First-principles data

## rutile TiO2 with 1 La for Ti and 1 Sb for Ti in 16 formula units, lowest arrangement found, stress-free, space group P1, the ideal rutile cell's axes a ≤ b, single domain at 0 K and fixed strain
r²SCAN+rVV10 with PBEsol's Born charges and ε∞ results
remark: this method missed its lab check; the rutile cell is partly reconstructed; the rutile cell can't hold a distortion that may lower it; functionals disagree over twofold along one direction; the cell is polar, so this may be a frozen ferroelectric's response; undoped rutile TiO2 comes out much too soft
lowest principal static permittivity: 75.1
middle principal static permittivity: 118
highest principal static permittivity: 150

## MgO (space group Fm-3m), Ti on Mg's site next to interstitial H, charge 0, spin 1/2, about Cs symmetry, nucleus: Ti with 1 H at 1.62 Å and 6 O at 2.15 to 2.18 Å, part of the defect and with the most spin
hybrid DFT (HSE06) results
remark: transition-metal guests' couplings missed their lab check; much of the isotropic part may be the PAW potential's error; the orbital term is left out, and may be large
isotropic ⁴⁷Ti hyperfine coupling a: 45.5 MHz

## exchange reaction RuOF4(g) + AlH(CH3)2(g) → RuH(O)F3(g) + Al(CH3)2F(g)
ωB97X-D3(BJ) results
Ru-F distance (reacting bond in the first reactant): 1.83 Å
Ru-F Mayer bond order (reacting bond in the first reactant): 0.83
Hirshfeld charge on the Ru in the first reactant: 1.00 e
Al-H distance (reacting bond in the second reactant): 1.59 Å
Al-H Mayer bond order (reacting bond in the second reactant): 0.94
Hirshfeld charge on the Al in the second reactant: 0.55 e

## Al(N(CH3)2)2Cp adsorbed on Al/Cu-terminated η2-CuAl(001) (axes b < c < a)
rev-vdW-DF2 results
remark: an adsorbate's ring lies on the surface, and has nearly left its metal
shortest bond from adsorbate Al to surface Cu: 2.38 Å
shortest bond from adsorbate Al to surface Al: 2.82 Å
shortest bond from adsorbate N to surface Al: 2.06 Å
shortest bond from adsorbate C to surface Al: 2.10 Å
Al-N bond length within the adsorbate: 1.99 Å
longest C-N bond length within the adsorbate: 1.49 Å

## amorphous In-Ga-Zn oxide (In:Ga:Zn = 2:1:3), In atom (bonded to 6 O at 2.12 to 2.38 Å), defect-free, quenched sample 6
LAK on r²SCAN geometries results
remark: such values missed their lab check, which had only other elements; a learned potential made the glass
quadrupole coupling C_Q of ¹¹⁵In: 176 MHz

## SiO2 on strained Si0.5Ge0.5(001), lattice-matched in-plane to Si, Si dangling bond (backed by two Si and one Ge, a centre of the Pb family) near the interface, 0.9 Å into the Si0.5Ge0.5 from interface 1, total charge 0, reaction: Si-F + H2O → Si-OH + HF
r²SCAN+rVV10 + transition-state theory with a kT/h prefactor results
remark: one path at one site in one model; not checked against measurements
log10 of the zero-point-corrected reverse rate per second (at 125 °C): 2.0
log10 of the zero-point-corrected reverse rate per second (at 400 °C): 6.7

## diamond cubic Si (space group Fd-3m), vacancy of Si next to interstitial Li, charge +1, spin 1, about C3v symmetry
PBEsol on HSE06 geometries results
net spin on all the Li atoms: 0.22 electrons
net spin on all the Si atoms: 1.78 electrons

## F-43m 3C-SiC with Zn impurities filling 3.12% of the C sites (N_Zn = 1.5×10²¹ cm⁻³), periodic array of neutral dopants, at the undoped r2SCAN lattice, no spin-orbit coupling
HSE06 on r²SCAN geometries results
remark: not checked against measurements; the valence band edge is ill-defined
shift on doping of the lowest level into which the valence band edge splits (majority spin): -0.284 eV
spectral weight of the lowest level into which the valence band edge splits (majority spin): 78 %
shift on doping of the second-lowest level into which the valence band edge splits (majority spin): 1.507 eV
spectral weight of the second-lowest level into which the valence band edge splits (majority spin): 18 %